r²SCAN with HSE06 band edges predicts that a nickel atom occupying a zinc lattice site (Ni_Zn) in cubic Zn4SeS3 (space group P-43m) (alloy with an ordered atomic arrangement) (remark: this method missed its lab check) has a maximum stable charge state, q_max of 1 e and a q_min (lowest stable charge state) of -1 e.
r²SCAN gives Fe replacing Re at the I2 fault, (0001) plane, in hexagonal Re (space group P63/mmc) an iron Bader net charge at the nearest site to the fault plane of 0.26 e, a distance between iron and its closest atom, for Fe on the site nearest the fault plane of 2.705 Å, a Bader charge on Fe in the bulk-like region far from the fault of 0.25 e, a distance between Fe and its closest neighboring atom, far from the fault of 2.701 Å and a relaxation volume far from the fault of -2.8 Å3.
PBEsol ΔSCF on r²SCAN+rVV10 geometries gives an N atom (in a molecule with no bond to the surface; bonded to 2 C and W; one of 2 alike) of intact adsorbed W(NtBu)2(NMe2)2 on α-cristobalite SiO2(101) surface with 2.4 OSi(CH3)3 and 2.4 OH groups per nm² (adsorption density 0.61 nm⁻²) (remark: not checked against measurements; one of several forms of this termination) a N 1s CLS vs. N bonded to 2 C and W in the free W(NtBu)2(NMe2)2 molecule of -0.88 eV.
DD-PBE0 + transition-state theory with r²SCAN prefactors gives H_O (one H on an O site) in amorphous In-W-Zn oxide with In:W:Zn = 3:1:2 (site-averaged) (remark: a learned potential made the glass; not checked against measurements) a log10(rate/s⁻¹) at T = 100 °C, metal-bound H hopping to another metal by the lowest-barrier path, charge +1 of -4.9, a log10(rate/s⁻¹) at T = 250 °C, metal-bound H hopping to another metal by the lowest-barrier path, charge +1 of 0.1 and a log10(rate/s⁻¹) at T = 400 °C, metal-bound H hopping to another metal by the lowest-barrier path, charge +1 of 2.8.
HSE06 on r²SCAN geometries predicts that an O atom (bonded to 2 In and 1 Ga; 2.51 Å from the defect) at an O vacancy holding one H (charge -1; as H on metal; the missing O was bonded to 1 In, 1 Ga and 1 Zn; nearest metals Ga at 1.5 Å, In at 1.9 Å, Zn at 2.4 Å, Ga at 3.4 Å and Ga at 3.6 Å) in non-crystalline In–Ga–Zn oxide with [In]:[Ga]:[Zn] = 2:1:1 (remark: such values missed their lab check; a learned potential made the glass; it may ionize in a larger cell; metals trap two of the electrons, and in HSE06 such forms are almost never as stable as charge +1) has an oxygen-17 quadrupolar coupling C_Q of 2.74 MHz.
HSE06 predicts that silicon on the hafnium site near the interface of a-HfO2 on a-In3GaZn2O8 (2.5 Å into the amorphous HfO2 from interface 1, at a site bonded to 8 O, Fermi level at the VBM of amorphous In3GaZn2O8, against Si and hcp Hf) (remark: one site in one model; a hybrid's energy for a metal is a doubtful reference; not checked against measurements) has a defect formation energy in charge state +2 of 1.21 eV and a defect formation energy in charge state +1 of 2.63 eV.
PBEsol gives the band of the antisymmetric Al-O stretch of O bonded to three Al and Mo (2 modes per cell) at the reacting site after the step MoCl5 → MoCl4* + Cl* on (0001)-oriented α-Al2O3 with a bare surface (cell covering 1.4 square nanometres) (remark: the product may have lower forms) an avg. bond length (stretching bonds) of 1.841 Å.
ωB97M-V//ωB97X-D3(BJ) gives the gas-phase dissociation SeMe(NEt2)⁺ → SeMe + NEt2⁺ (rearranged) (remark: not checked against measurements; the ion is at best metastable) a dissociation energy at 0 K of -0.10 eV.
r²SCAN gives a pair made of a germanium atom occupying an aluminum lattice site and an yttrium atom occupying an aluminum lattice site (Ge_Al–Y_Al) in AlN (in the q = +1 charge state) a q_Bader(Al) averaged over 2 atoms 3.5 Å from the defect center of 2.41 e, a net Bader charge of one nitrogen atom located 3.6 Å from the centre of the defect of -2.28 e, a q_Bader(Al) averaged over 4 atoms 4.1 Å from the defect center of 2.42 e, a net Bader charge of one aluminum atom located 4.2 Å from the centre of the defect of 2.41 e, a net Bader charge of one aluminum atom located 4.7 Å from the centre of the defect of 2.42 e and a net Bader charge of one aluminum atom located 5.1 Å from the centre of the defect of 2.41 e.
r²SCAN on HSE06 geometries predicts that a cobalt atom occupying a silicon lattice site (Co_Si) in zincblende SiC (3C polytype, charge -2, spin 3/2, about Td symmetry, nucleus: Co with 4 C at 2.02 Å, part of the defect and with the most spin) (remark: not checked against measurements) has a quadrupolar coupling constant CQ of ⁵⁹Co of 0.00 MHz.
r²SCAN+rVV10 on rev-vdW-DF2 geometries gives an ordered monolayer of the carboxylic acid C19H38O2 (R-COOH → RCOO* + H*, R = octadecyl, H* on a surface anion) on bare (010) facet of the β polymorph of Ga2O3 (1.46 molecules/nm², 1 per cell) (remark: this kind of calculation missed its lab check; such changes were mostly too negative) a surface-dipole contribution to the work function change on coating (vacuum-level step, no band bending) of -1.29 eV.
binary-encounter-Bethe (BEB) theory on G0W0 levels//ωB97X-D3(BJ) predicts that gaseous Ir(PMe3) (name: (trimethylphosphine)iridium) (remark: not checked against measurements) has a total cross section for ionization by electron impact at 50 eV of 23.5 Å², a total cross section for ionization by electron impact at 70 eV of 23.9 Å², a total cross section for ionization by electron impact at 100 eV of 22.6 Å², a total cross section for ionization by electron impact at 200 eV of 17.4 Å², a total cross section for ionization by electron impact at 500 eV of 9.95 Å² and a total cross section for ionization by electron impact at 1000 eV of 5.97 Å².
ωB97M-V//ωB97X-D3(BJ) gives the gas-phase dissociation PtCl2(cod)⁺ → PtCl2 + cod⁺ (cod: 1,5-cyclooctadiene) (remark: not checked against measurements) a dissociation energy at 0 K of 3.02 eV.
PBEsol ΔSCF on r²SCAN+rVV10 geometries gives a Cl atom (in Cl3In; bonded to In, and to Si of the surface) of reacted InCl3 (inserted into a surface Ge-Si bond) on H/Si0.5Ge0.5(100)-(2×1) with two H per dimer, one on each atom (adsorption density 0.82 nm⁻²) (remark: not checked against measurements; one random arrangement of the alloy; other products may be lower) an EB(Cl 2p3/2) − EB(Cl 2p3/2, Cl bonded to In in InCl3 gas) of -1.69 eV.
HSE06 on r²SCAN geometries gives an extra Co atom in amorphous Ta2O5 (mean over cells' lowest sites) (remark: not checked against measurements; a learned potential made the glass) a transition level ε(+2/+3) measured from the VBM of 1.20 eV and a transition level ε(+1/+2) measured from the VBM of 4.07 eV.
r²SCAN+rVV10 predicts that Al adatom (on Se face) on free-standing Janus 2H-WSSe monolayer (remark: such values missed their lab check) has a transition level ε(0/+1) measured from the VBM of 1.29 eV, a transition level ε(0/+1) measured down from the CBM of 0.56 eV, a charge-state transition energy E(+1/0) on the absolute vacuum scale of -4.38 eV, a transition level ε(-1/0) measured from the VBM of 2.15 eV, a transition level ε(-1/0) measured down from the CBM of -0.29 eV and a charge-state transition energy E(0/-1) on the absolute vacuum scale of -3.52 eV.